DFT results

GaN, defect pair of the gallium vacancy and hydrogen in an interstitial position, charge -1, spin 1/2, about C1 symmetry, nucleus: N with 4 Ga at 1.95 to 1.96 Å, 2.98 Å from the atom with the most spin, the higher in isotropic coupling's size of 2 such by HSE06 -> smallest-magnitude principal value of the ¹⁴N hyperfine tensor 2.55 MHz, nitrogen-14 hyperfine interaction tensor eigenvalue with the middle absolute value 2.55 MHz, largest-magnitude principal value of the ¹⁴N hyperfine tensor 9.20 MHz, core spin-polarisation contribution to the ¹⁴N Fermi contact term -2.11 MHz
cubic BN (space group F-43m), defect pair of the boron vacancy and the nitrogen vacancy, charge +1, spin 1/2, about Cs symmetry, nucleus: N with 4 B at 1.56 to 1.59 Å, 2.45 Å from the atom with the most spin by HSE06 -> smallest-magnitude principal value of the ¹⁴N hyperfine tensor 4.68 MHz, nitrogen-14 hyperfine interaction tensor eigenvalue with the middle absolute value 4.77 MHz, largest-magnitude principal value of the ¹⁴N hyperfine tensor 11.8 MHz, core spin-polarisation contribution to the ¹⁴N Fermi contact term -2.15 MHz
Si2N2O (space group Cmc21), F on O's site next to a vacancy of Si, charge -1, spin 1, about C1 symmetry, nucleus: N with 2 Si at 1.64 to 1.65 Å, 3.1 Å from the atom with the most spin by HSE06 -> smallest-magnitude principal value of the ¹⁴N hyperfine tensor 19.3 MHz, nitrogen-14 hyperfine interaction tensor eigenvalue with the middle absolute value 19.5 MHz, largest-magnitude principal value of the ¹⁴N hyperfine tensor 30.5 MHz, core spin-polarisation contribution to the ¹⁴N Fermi contact term -3.42 MHz
beta-Si3N4 (space group P63/m), vacancy of Si, charge -3, spin 1/2, about Cs symmetry, nucleus: N with 3 Si at 1.72 to 1.78 Å, 2.83 Å from the atom with the most spin by HSE06 -> smallest-magnitude principal value of the ¹⁴N hyperfine tensor 2.80 MHz, nitrogen-14 hyperfine interaction tensor eigenvalue with the middle absolute value 2.88 MHz, largest-magnitude principal value of the ¹⁴N hyperfine tensor 5.29 MHz, core spin-polarisation contribution to the ¹⁴N Fermi contact term -0.60 MHz
AlN, arsenic replacing aluminum, charge -1, spin 1/2, about Cs symmetry, nucleus: N with 4 Al at 1.88 to 1.90 Å, 3.33 Å from the atom with the most spin, mean of 2 alike by HSE06 (remark: this charge is never the stable one) -> smallest-magnitude principal value of the ¹⁴N hyperfine tensor 4.56 MHz, nitrogen-14 hyperfine interaction tensor eigenvalue with the middle absolute value 4.58 MHz, largest-magnitude principal value of the ¹⁴N hyperfine tensor 7.11 MHz, core spin-polarisation contribution to the ¹⁴N Fermi contact term -0.63 MHz